Compound	Space group	System	Functional	Result	expt.
CoO(OH)	Cmc21	no spin	r2SCAN+U	shear modulus 71.7 GPa; Young's modulus 179 GPa	-
Th2GeP2	P4/nmm	-	r²SCAN	volume 24.7 Å³ per atom	-
BaCo2O3	Imm2	-	harmonic phonons (r2SCAN+U, with PBE+U's Born charges)	lowest optical phonon at Γ (negative if imaginary) by r2SCAN+U 93 cm⁻¹; highest phonon at Γ without the LO shift by r2SCAN+U 538 cm⁻¹; lowest phonon among the waves that double the cell (negative if imaginary) by r2SCAN+U 62 cm⁻¹; most imaginary phonon (negative, or 0 if there is none) by r2SCAN+U 0 cm⁻¹; top of the phonon spectrum by r2SCAN+U 599 cm⁻¹; mean phonon frequency by r2SCAN+U 265 cm⁻¹	-
MoYBa2O6	Immm	-	r2SCAN+U	calculated band gap 0.78 eV	-
hexagonal antiperovskite Ba3SbN	P63/mmc	-	r2SCAN+rVV10	shear modulus 16 GPa; Young's modulus 42 GPa	-
TaLa2SrAs5	P21/m	-	r²SCAN	formation energy -1.24 eV per atom	-
Ac2Pt3Si	P6/mmm	-	GGA-PBEsol	density 12.64 g/cm³; states at Fermi level 0.60 per eV per atom	-
MnNiF6	R-3	-	HSE	calculated least direct gap 4.51 eV; density 3.87 g/cm³	-
NaBiS2	R-3m	no spin	GGA-PBE	volume 24.5 Å³ per atom	-
K4SeS2	R-3m	gap: G0W0, wavelength: 589, thickness: 500	an independent-particle absorption spectrum (r2SCAN+rVV10, shifted to G0W0's gap)	calculated height of the onset of absorption above the band gap 0.54 eV; refractive index at 589 nm 2.01; birefringence at 589 nm 0.695	-
ScSmSb	I4/mmm	-	GGA-PBE	volume 26.8 Å³ per atom	-
NaBF4	P3121	-	r²SCAN	density 2.62 g/cm³; cohesive energy 4.96 eV/atom	NaBF4 (ferruccite, Cmcm): density 2.507 g/cm³ (from unit cell, X-ray)
Au2HgSiTe4	I222	-	r2SCAN+rVV10	volume 29.6 Å³ per atom	-
LiHg2TiF6	C2	-	r2SCAN+U	volume 16.0 Å³ per atom	-
La2OC2N4	C2/c	-	GGA-PBE	calculated band gap 3.28 eV	-
PtCs2Xe2	I-42d	-	r2SCAN+rVV10	formation energy 0.07 eV per atom	-
α-FeSO4	-	start: r²SCAN	DFT (r2SCAN)	band gap of the r2SCAN run from which G0W0 starts 1.03 eV	-
Cs2FeVO5	Ima2	-	r2SCAN+U	formation energy -2.15 eV per atom	-
FeLiKSe2	I-4m2	-	r²SCAN	net magnetic moment 0.00 μB per atom	-
Na2KP	P63/mmc	-	r2SCAN+rVV10	formation energy -0.35 eV per atom	-
Be2Sr2SbAs3	Imm2	-	mTASK	calculated excess of the least direct gap over the band gap in mTASK 0.03 eV	-
CdCl2-type CdBr2	R-3m	-	r2SCAN+D4	density 5.14 g/cm³; energy above competing phases -110 meV/atom	density 5.19 g/cm³ (298 K)
Pt9Gd	R-3m	-	GGA-PBE	net magnetic moment 0.70 μB per atom	-
LaGaAlH	I41md	element: H	r²SCAN	calculated band gap with all the H removed 0.00 eV	-